Computed values

According to HSE06 without dispersion (on r²SCAN+rVV10's structures), ordered Sb2Se1.5S1.5 (space group Pmc2_1) (scheme: MBD-FI, parts: chains) has a binding energy Eb between chains in HSE06 without van der Waals corrections of 144 meV/Å.